Calculated properties

C2H4N2S2 in P21/c, pressure: 4 GPa by DFT-LDA (remark: doubtful) -> orientationally averaged effective hole mass (harmonic average) 2.133 m0
cesium nickel tribromide in P63/mmc by DFT (PBEsol) -> highest spin magnetic moment among all atomic sites 1.343 μ_B